Computed values

β-Ga2O3, Hg_Ga, on Ga bonded to 6 O at 2.00 Å on average, magnetization 2 μB per cell at charge +1 and 1 μB per cell at charge 0 | r²SCAN (remark: the host also self-traps holes; from an extrapolated curve; such barriers missed their lab check, and real ones can be far lower) | height of the crossing point above the initial-state minimum in the configuration coordinate diagram, hole capture at q = 0: 0.01 eV | Marcus activation energy for hole capture by the defect in charge state 0: 0.01 eV
monoclinic HfO2 [P21/c], Nb on Hf's site next to a vacancy of O, on the O site with 4 Hf neighbours at a mean 2.20 Å, net spin 2 μB at charge -1 and 1 μB at charge -2 | r²SCAN (remark: such barriers missed their lab check, and real ones can be far lower) | classical electron capture barrier at charge -1 from the configuration coordinate diagram: 0.14 eV
InGaZnO4 [P2/m], O_i, ordered cations, spin moment of 1 μB in the +1 charge state and 0 μB in the 0 charge state | r²SCAN (remark: one charge would lose its carrier to a band; from an extrapolated curve; such barriers missed their lab check, and real ones can be far lower) | classical electron capture barrier at charge +1 from the configuration coordinate diagram: 0.10 eV | nonradiative electron capture barrier in the Marcus approximation, charge state +1 before capture: 0.23 eV | height of the crossing point above the initial-state minimum in the configuration coordinate diagram, hole capture at q = 0: 0.29 eV | Marcus activation energy for hole capture by the defect in charge state 0: 0.32 eV
quartz (SiO2) [P3221], Bi_Si, net magnetization 0 μB (q = +1), 1 μB (q = 0) | HISS (remark: such barriers missed their lab check, and real ones can be far lower) | height of the crossing point above the initial-state minimum in the configuration coordinate diagram, hole capture at q = 0: 0.35 eV | Marcus activation energy for hole capture by the defect in charge state 0: 0.32 eV
diamond cubic Si, (Sn_Si + Va_Si) complex, net magnetization 1 μB (q = +1), 2 μB (q = 0) | r²SCAN (remark: it has rearranged away from the named sites; the spin is unsure; depends on the cell's size; such barriers missed their lab check, and real ones can be far lower) | height of the crossing point above the initial-state minimum in the configuration coordinate diagram, hole capture at q = 0: 0.17 eV | Marcus activation energy for hole capture by the defect in charge state 0: 0.11 eV
wurtzite GaN [P63mc], Ge on Ga's site next to interstitial H, net spin 1 μB at charge +1 and 0 μB at charge 0, in a metastable form at charge 0 | HISS (remark: one charge is never the lowest (negative U); the pair isn't bound at some charges; such barriers missed their lab check, and real ones can be far lower) | classical electron capture barrier at charge +1 from the configuration coordinate diagram: 0.01 eV | nonradiative electron capture barrier in the Marcus approximation, charge state +1 before capture: 0.01 eV | height of the crossing point above the initial-state minimum in the configuration coordinate diagram, hole capture at q = 0: 1.38 eV | Marcus activation energy for hole capture by the defect in charge state 0: 1.06 eV
beta-Si3N4, (Va_N + Va_Si) complex, N site surrounded by 3 Si atoms averaging 1.73 Å away, m_tot(q = 0) = 1 μB, m_tot(q = -1) = 0 μB, q = -1 not in its ground-state configuration | HISS (remark: from an extrapolated curve; such barriers missed their lab check, and real ones can be far lower) | height of the crossing point above the initial-state minimum in the configuration coordinate diagram, hole capture at q = -1: 0.50 eV
4H-SiC, (P_Si + H_i) complex, Si_h site, net magnetic moment 1 μB at q = +1 and 0 μB at q = 0, not the lowest-energy form but a metastable one at q = +1 | DD-r²SCAN (remark: one charge is never the lowest (negative U); such barriers missed their lab check, and real ones can be far lower) | classical electron capture barrier at charge +1 from the configuration coordinate diagram: 2.30 eV | nonradiative electron capture barrier in the Marcus approximation, charge state +1 before capture: 1.12 eV | height of the crossing point above the initial-state minimum in the configuration coordinate diagram, hole capture at q = 0: 0.00 eV | Marcus activation energy for hole capture by the defect in charge state 0: 0.00 eV
alpha-Al2O3 [R-3c], Rh_Al, net magnetization 2 μB (q = -2), 1 μB (q = -3) | HISS (remark: one charge is never the lowest (negative U); a lower electronic state was found; one vibration describes it poorly; such barriers missed their lab check, and real ones can be far lower) | classical electron capture barrier at charge -2 from the configuration coordinate diagram: 0.76 eV | nonradiative electron capture barrier in the Marcus approximation, charge state -2 before capture: 0.39 eV